DFT results

fluorine–barium neutral-atom pair in isolation, lowest electronic state found, relative to the separate atoms | scalar-relativistic CCSD(T) (remark: not checked against measurements) | interaction energy (0.2 Å apart) 8950.6 eV | interaction energy (0.25 Å apart) 5508.9 eV | interaction energy (0.3 Å apart) 3649.9 eV | interaction energy (0.35 Å apart) 2544.3 eV | interaction energy (0.4 Å apart) 1810.3 eV | interaction energy (0.5 Å apart) 962.8 eV
Ti in place of one Cu atom 5.4 Å below the Cu(100) surface | RPBE on rescaled rev-vdW-DF2 geometries (remark: the same calculation in rev-vdW-DF2 missed its lab check on pure metals) | substitution energy (Ti taken from solid Ti, Cu returned to solid Cu) 0.12 eV
interstitial N at the Σ9 (114)[1-10] symmetric tilt grain boundary in bcc Mo, one N atom per 0.21 nm² of boundary, pulled along its normal at 0 K with the lateral lattice held, 36-site bicrystal 4.5 Å across at its narrowest with boundaries 14 Å apart, strain counted from the clean bicrystal's length, tension positive | RPBE | normal stress (at 0% strain) -3.6 GPa | normal stress (at 3% strain) 7.5 GPa | normal stress (at 6% strain) 16.1 GPa | normal stress (at 9% strain) 22.5 GPa | normal stress (at 10.5% strain) 25.1 GPa | normal stress (at 11.25% strain) 26.2 GPa
sapphire (Al2O3), C at the O position, charge +3, spin 1/2, about C1 symmetry, nucleus: O with 1 C at 1.41 Å and 3 Al at 1.89 to 2.19 Å, 1.41 Å from the atom with the most spin | r2SCAN on HSE06 geometries | quadrupole coupling eQVzz/h of ¹⁷O -7.88 MHz | net spin on the atom (in its Voronoi cell) 0.078 electrons
low-density amorphous InGaZnO4 (5.53 g/cm³), Ga atom (bonded to 4 O; 3.60 Å from the defect) at an O vacancy (charge +2; the missing O was bonded to 2 In and 2 Zn; nearest metals In at 2.0 Å, Zn at 2.5 Å, In at 2.6 Å, Zn at 3.1 Å and Zn at 3.3 Å) | r2SCAN (remark: such values missed their lab check; a learned potential made the glass; includes a lasting rearrangement of the glass) | quadrupole coupling C_Q of ⁷¹Ga 17.8 MHz | field-gradient asymmetry η 0.25
the aqueous cleavage of the Si-C bond of SiF3-CH3 (a cluster model of a low-k organosilicate) by acid hydrolysis with H3O⁺, no further explicit waters, etchant at 1 mol/L, direct path with no adduct | PBE0-D3(BJ)/SMD//B3LYP-D4 (remark: this method missed its lab check; the change with temperature is unreliable; with so few waters the separated reactants lie too high, so the etchant seems too reactive) | log10 of the Eyring rate per bond in s⁻¹ (80 °C, 1 mol/L of etchant) -15.3 | log10 of the Eyring rate per bond in s⁻¹ (160 °C, 1 mol/L of etchant) -11.1
freestanding HfO2 membrane with (001) faces and 6 cation layers, derived from the polar oIII polymorph (Pca2_1), polar axis c, with 3 H2O taken up on each face per 26 Å² cell, faces named by its polarization as cut | HSE06 on r2SCAN+rVV10 geometries (remark: not checked against measurements; the film left that phase as it relaxed, and what it became depends on the search; some molecules are loosely bound and turn easily; sensitive to the arrangement of H) | vacuum level at the polarization's positive face minus that at its negative face -1.30 eV
isolated Mn atom on suspended defect-free graphene, strained 6% biaxially in tension, at the transition state for passing through | r2SCAN+rVV10 | distance from the sheet's mid-plane 0.71 Å | Bader charge of Mn 1.13 e | Hirshfeld moment of Mn 2.78 μB | net spin moment 3 μB | shortest Mn-C distance 1.85 Å | deformation energy of the sheet 7.29 eV
free-standing wz-ZnO(0001) (bulk space group P6_3mc, thickness of 4 cation layers), 2×2 cell, with 2 × (F⁻ added on the positive face and H⁺ added on the negative face) per 36 Å² cell | r2SCAN+rVV10 (remark: not checked against measurements) | surface energy (mean of both faces, relative to the crystal and free HF at 0 K) 0.45 J/m² | energy relative to the bulk wurtzite (P63mc) phase and free HF at 0 K 127.7 meV per cation
polar dissociation of an isolated IrCl(CO)3 molecule to Ir(CO)3⁺ and Cl⁻ by electron impact | r2SCAN-D4//ωB97X-D3(BJ) (remark: not checked against measurements) | thermochemical threshold energy at 0 K 8.30 eV
(10 -6 -4 1)/(8 -6 -2 -9) asymmetric grain boundary (70°) in hcp Ru | LAK + Landauer transport (remark: the same calculation in r2SCAN missed its lab check) | specific resistance 0.765 fΩ m² | mean electron reflection probability (incident from the (10 -6 -4 1) grain) 51.8 % | mean electron reflection probability (incident from the (8 -6 -2 -9) grain) 57.6 % | Landauer conductance per area 0.7152 ×10¹⁵ S/m²
missing oxygen atom in amorphous In-Ga-Zn oxide with In, Ga and Zn in the atomic ratio 5:1:6, mean over O sites bonded to 4 Zn | r2SCAN (remark: a learned potential made the glass; not checked against measurements) | energy relative to the average O site (charge +2) -0.06 eV
an isolated pair of neutral Ga and Te atoms, lowest electronic state found, head-on collision, by centre-of-mass energy | scalar-relativistic PBE0 (remark: not checked against measurements) | distance of closest approach (at 1 eV) 1.862 Å | distance of closest approach (at 3 eV) 1.781 Å | distance of closest approach (at 10 eV) 1.613 Å | distance of closest approach (at 30 eV) 1.391 Å | distance of closest approach (at 100 eV) 1.120 Å | distance of closest approach (at 300 eV) 0.889 Å
Y/W co-substituted anatase TiO2 with 2 Y and 1 W on the Ti sublattice per 8 f.u., lowest arrangement found, stress-free, space group P1 | r2SCAN+rVV10 (remark: not checked against measurements; the anatase cell is partly reconstructed) | calculated band gap 2.82 eV
freestanding Hf0.5Zr0.5O2 membrane with (001) faces and 2 cation layers, derived from the polar oIII polymorph (Pca2_1), polar axis c, Hf and Zr in alternate planes, with 2 H2O taken up on each face and 1 × (H⁺ taken off on the positive face and H⁺ added on the negative face) per 26 Å² cell | one-shot HSE06 on r2SCAN+rVV10 orbitals and geometries (remark: not checked against measurements; sensitive to the arrangement of H; the k-mesh can miss a band edge) | electron affinity (from the bulk band edge, polarization's positive face) 0.99 eV | electron affinity (from the bulk band edge, polarization's negative face) 1.16 eV
gaseous GeFCl3⁻, doublet, anion of: trichlorofluorogermane | ωB97X-D3(BJ) | zero-point energy 0.139 eV | lowest harmonic wavenumber 56 cm-1 | highest harmonic wavenumber 645 cm-1
gaseous BBrI2⁻, doublet, anion of: bromodiiodoborane | ωB97X-D3(BJ) | Hirshfeld charge on the B atom -0.19 e | Hirshfeld charge on the Br atom -0.26 e | Hirshfeld charge on each I atom -0.28 e | Hirshfeld spin population on the B atom 0.64 | Hirshfeld spin population on the Br atom 0.11 | Hirshfeld spin population on each I atom 0.12
CH3NCH2 adsorbed on Si/Ti-terminated C54-TiSi2(131) (axes a < b < c) | detailed balance with unit sticking on rev-vdW-DF2 (remark: this method missed its lab check on binding energies) | log10 of the desorption rate constant in s⁻¹ (200 °C) -4.5 | log10 of the desorption rate constant in s⁻¹ (300 °C) -0.5 | log10 of the desorption rate constant in s⁻¹ (400 °C) 2.2
the reaction H2O* + I* → HI* + OH* on Al/Rh-terminated RhAl(110) | optB88-vdW//rev-vdW-DF2 (remark: not checked against measurements) | reaction energy (each species adsorbed separately) 1.14 eV
zinc-blende InP (F-43m), Au on In's site, charge -2, no free-carrier scattering, 1e20 defects/cm³ | HSE06 (partly with r2SCAN force constants) + T-matrix and Boltzmann transport (remark: the same calculation in r2SCAN missed its lab check on dopants that give free carriers; the defect's scattering is probably a little low) | mean phonon-defect scattering rate (0.5 THz) 0.057 ns⁻¹ | mean phonon-defect scattering rate (1 THz) 8.7 ns⁻¹ | mean phonon-defect scattering rate (1.5 THz) 44 ns⁻¹ | mean phonon-defect scattering rate (2 THz) 36 ns⁻¹ | mean phonon-defect scattering rate (3 THz) 46 ns⁻¹
carbon–selenium neutral-atom pair in isolation, lowest electronic state found, classical scattering by the repulsive part of the potential, by centre-of-mass energy | scalar-relativistic Hartree-Fock (remark: not checked against measurements) | momentum-transfer cross section (at 100 eV) 2.42 Å² | momentum-transfer cross section (at 300 eV) 1.32 Å² | momentum-transfer cross section (at 1000 eV) 0.595 Å² | momentum-transfer cross section (at 3000 eV) 0.251 Å²
GaN(0001) with a full mixed monolayer on the first-layer Ga atoms (75% OH, 25% H2O), band of the wag of OH2 bonded to Ga (mixed with the bend of OH bonded to Ga; the higher in wavenumber of 2 such; 2 modes per cell), 1.0 nm² cell | r2SCAN+rVV10 (remark: the slab has an unscreened polarization field) | harmonic wavenumber (intensity-weighted mean) 1086 cm-1 | harmonic wavenumber with D in place of H 798 cm-1
polar orthorhombic (Pca21) Hf0.5Zr0.5O2 with Y on 3.12% of the cation sites and Ta on 3.12% of the cation sites, stress-free, one quasi-random Hf15Zr15YTaO64 cell | r2SCAN+rVV10 | volume per cation site 33.59 Å³ | mean polar displacement of the anions from their fluorite sites 0.286 Å
O vacancy close to the o-Hf0.5Zr0.5O2(100)/a-SiO2 heterointerface, 1.8 Å into the amorphous SiO2 from interface 1, total charge 0, reaction: Si-Si + a free H atom → Si• + H-Si, or a bridge of H | r2SCAN+rVV10 (remark: one path at one site in one model; an end point may not be fully relaxed; may include a change elsewhere in the stack; the path dips below its end; not checked against measurements) | reaction energy (final less initial state) -0.41 eV
amorphous Ga-Zn oxide (Ga:Zn = 5:1), O atom (neighbours Ga at 1.79 Å (which has 4 O), Ga at 1.81 Å (5 O); 2.86 Å from the defect) at an O vacancy holding one H (charge -1; as H on metal; the missing O was bonded to 3 Ga; nearest metals Ga at 1.5 Å, Ga at 1.7 Å, Ga at 2.1 Å, Ga at 3.2 Å and Ga at 3.4 Å) | r2SCAN (remark: such values missed their lab check; a learned potential made the glass; metals trap two of the electrons, and in HSE06 such forms are almost never as stable as charge +1) | quadrupole coupling C_Q of ¹⁷O 5.82 MHz | field-gradient asymmetry η 0.65
(101) surface of α-cristobalite SiO2 at an initial F coverage of 4.9 nm⁻² and an added HF coverage of 3.7 nm⁻², 1.63 nm² cell | r2SCAN+rVV10 (remark: a rebuilt layer, which a real surface needn't reach) | mean Bader charge (added H bonded to 1 O) 0.65 e | mean H-O bond length (added H bonded to 1 O) 0.969 Å
Ni_Si in NbSi2(10-12) (Si termination, depth 1.9 Å) | r2SCAN+rVV10 on rescaled rev-vdW-DF2 geometries (remark: the same calculation in rev-vdW-DF2 missed its lab check on pure metals) | substitution energy (Ni taken from ferromagnetic solid Ni, Si returned to solid Si) 1.14 eV | segregation energy (from the like site 4.1 Å deep, negative if this site is favored) -0.31 eV
zinc-blende-type ZnO alloyed with Be at a cation fraction of 4.17%, stress-free, one quasi-random Zn46Be2O48 cell | HSE06 on r2SCAN+rVV10 geometries (remark: not checked against measurements) | highest filled level relative to the wurtzite phase's (aligned at the anions) 0.00 eV | lowest empty level relative to the wurtzite phase's (aligned at the anions) -0.11 eV
lithium–iron neutral-atom pair in isolation, lowest electronic state found, spin-unrestricted | scalar-relativistic r2SCAN | net number of unpaired spins (0.07 Å apart) 1 | net number of unpaired spins (0.1 Å apart) 1 | net number of unpaired spins (0.125 Å apart) 1 | net number of unpaired spins (0.15 Å apart) 1 | net number of unpaired spins (0.2 Å apart) 1 | net number of unpaired spins (0.25 Å apart) 1
Cu2O(100) surface bearing 5.6 bridging OH groups per nm², representing the native oxide of copper, reaction Ru(tmm)(CO)3 → Ru(tmm)(CO)2* + CO (Ru(tmm)(CO)3 = tricarbonyl(trimethylenemethane)ruthenium) at a full inhibitor layer of 3-hexyne (bound by hexyne + H* → C6H11*; 2.8 per nm²), less one molecule per cell,, 1.43 nm² cell | r2SCAN+rVV10 | Bader charge of the reacting O atom at the transition state -1.18 e | Bader charge of the reacting Ru atom at the transition state 0.78 e | Bader charge of the reacting C atom at the transition state 1.04 e
(11-22) twin boundary in WC-type WC | PBEsol + spin-orbit coupling + Landauer transport (remark: the same calculation in r2SCAN missed its lab check on pure metals' clean boundaries) | specific resistance 5.70 fΩ m² | mean electron reflection probability 61.0 % | Landauer conductance per area 0.1071 ×10¹⁵ S/m²
W replacing one S atom in an isolated Janus WSSe monolayer of 2H type | r2SCAN+rVV10 (remark: such values missed their lab check) | transition level above valence band (+2/+1) -0.61 eV | transition level below conduction band (+2/+1) 2.46 eV | transition level relative to the vacuum level (+2/+1) -6.27 eV | transition level above valence band (+1/0) 0.62 eV | transition level below conduction band (+1/0) 1.23 eV | transition level relative to the vacuum level (+1/0) -5.05 eV